First-principles data

ordered Hf0.25Ti0.25Zr0.5O2 (P-1, triclinic), (001) biaxial strain, ε = -3% | HSE06 | computed Eg^dir: 4.101 eV
Y3AlN4 (Pm, monoclinic) | r2SCAN | mean bond length between the Y site and its 4 nearest neighbours: 2.278 Å
β-Si3N4 (P63/m, hexagonal), [0001] axis strained uniaxially by -0.5% | PBEsol | mh* (harmonic average over directions): 1.026 mₑ | E(ε) − E(0): 0.490 meV/atom | uniaxial stress (tension positive): -2.446 GPa
Zr3Al (Pm-3n) | PBEsol | electronic density of states near the Fermi level (within about 0.2 eV): 1.104 states/eV per atom | GH: 51.13 GPa | Hill-averaged Young's modulus: 132.1 GPa | elastic tensor component C11: 192.9 GPa | elastic tensor component C12: 62.55 GPa | elastic tensor component C44: 43.43 GPa [measured: Zr3Al (L1_2, Pm-3m): Young's modulus 135 GPa]